First-principles data

r²SCAN+rVV10 gives Mn1 Ni2 O6 (P-31m) a G of 50 GPa and an elastic modulus of 125 GPa.

r²SCAN predicts that Cd4 Na1 Sb3 (R-3m) has a G of 15 GPa and an elastic modulus of 39 GPa.

r²SCAN predicts that Cr1 V1 (Cmmm) has a volumetric mass density of 6.69 g cm⁻³, an energy relative to the most stable decomposition products of 64 meV atom⁻¹, a cohesion energy of 4.02 eV/atom and a Fermi-level density of states of 1.06 per eV per atom.

r²SCAN predicts that As1 Pd3 Se5 (P31m) has a mean atomic volume of 20.0 Å^3/atom.

r²SCAN+rVV10 predicts that KOH·2H2O (Imma) has a calculated band gap E$_g$ of 5.48 eV.

r²SCAN gives I1 P1 Y2 (P6$_3$/mmc) (without spin polarization) a formation energy of -1.54 eV/atom.

PBE gives TiCu4 (I4/m) a net magnetization of 0.00 μ_B/atom.

r²SCAN gives Li3 Tl1 (Fm-3m) a formation energy of -0.26 eV/atom.

r²SCAN+U predicts that Fe1 O7 Ru1 Y2 (Imma) has a mean atomic volume of 11.8 Å^3/atom.

HSE06 predicts that N35 P13 Sr24 (Cm) has a calculated band gap E$_g$ of 3.08 eV.

PBE gives Fe1 Ga1 Mn1 (P-3m1) a mean atomic volume of 12.3 Å^3/atom.

a learned potential, on a structure that the potential relaxed and DFT didn't predicts that Si1 Ti2 Zn1 (Amm2) has a volume after relaxation with a machine-learning interatomic potential instead of DFT of 15.25 Å^3/atom, a MLFF formation energy E$_{form}$ of the MLFF-optimised structure without DFT re-optimisation of -0.386 eV/atom and an energy relative to competing phases from a machine-learning potential, on a geometry optimized with the potential but not with DFT of 163 meV atom⁻¹.

PBE gives B1 C2 Cs1 O6 (C2) a formation energy of -1.74 eV/atom.

mBJ predicts that Bi2 Mg2 Sr1 (P-3m1) has a calculated mBJ band gap of 1.30 eV.

PBE predicts that Cr7 Se8 (C2/m) has a calculated band gap E$_g$ of 0.00 eV.

r²SCAN+U gives VCl4 (P21/c) (remark: the magnetic order is undecided) a largest atomic magnetic moment of 0.89 μ_B, a volume magnetization μ$_{0M}$ of 0.07 T and an energy of the lowest non-ferromagnetic order relative to the ferromagnetic state of 0.0 meV per magnetic atom.

r²SCAN predicts that K1 La1 O6 Re1 Ti1 (P4$_2$/mmc) has a mean atomic volume of 12.2 Å^3/atom.

an optimally tuned hybrid (PBE-based, with a spin-orbit correction) predicts that Be1 Mg3 Se4 (I-42m) has an offset of the lowest direct gap above the band gap, calculated with the optimally tuned hybrid of 0.00 eV.

r²SCAN predicts that NbPtIn (Pnma) has a volumetric mass density of 11.92 g cm⁻³, an energy relative to the most stable decomposition products of 214 meV atom⁻¹, a cohesion energy of 5.18 eV/atom and a Fermi-level density of states of 0.44 per eV per atom.

r²SCAN predicts that Ta3Nb2S2 (I4/mmm) has a formation energy of -0.67 eV/atom.

r²SCAN+U gives Cr1 Li2 O4 V1 (C2/m) an E$_{AFM}$ − E$_{FM}$ at the same geometry of -67.9 meV per magnetic atom, a change in E$_{AFM}$ − E$_{FM}$ per 1% volume expansion of 4.06 meV per magnetic atom, a FM/AFM ratio of local magnetic moment magnitudes of 1.03, a (V_↑↑ − V_↑↓)/V_↑↓ of 1.35 %, a fraction of the energy advantage of antiparallel over parallel spins lost on a 1% increase in volume of 6.0 % and an energy difference E$_{FM}$ − E$_{AFM}$ at the same geometry of 68 meV per magnetic atom.

LDA predicts that Al2 Fe9 Ga4 Mo3 (Pmmn) has a net magnetization of 0.00 μ_B/atom.

r²SCAN gives Ti4Ni3 (P6/mmm) a net magnetization of 0.00 μ_B/atom.

HSE06 gives Ag1 In3 P4 Sn1 (R3m) a calculated E$_g$^dir of 0.86 eV.